DFT results

monoclinic Cs3K3BrCl2I3 in Cm, No. 8 was studied in r2SCAN+D4 (remark: doubtful: it includes the strain energy of another functional's geometry), where its E_mix (ref. CsKBrI and CsKClI, both R3m) equals 1.122 meV/atom.